DFT results

Formula & System & Functional & Remark & s-orbital spin population in the atom's PAW sphere [electrons] & np↑ − np↓ within the atomic PAW sphere [electrons] & Atomic d spin population ρd within the PAW radius [electrons] \\
\hline
a-InGaZnO₄ cooled at a rate of 3 × 10¹² K/s & Ga atom (neighbours O at 1.85, 1.87 and 1.87 Å; nearest metal Ga at 3.15 Å; 1.87 Å from the defect) with the most spin in its sphere at an O vacancy (charge +1; the missing O was bonded to 1 In, 1 Ga and 1 Zn; nearest metals Ga at 1.9 Å, In at 2.1 Å, Zn at 2.2 Å, Ga at 3.6 Å and Ga at 3.7 Å) & HSE06 on r2SCAN geometries & a learned potential made the glass; this form is never the stable one in HSE06 & 0.130 & 0.113 & 0.006 \\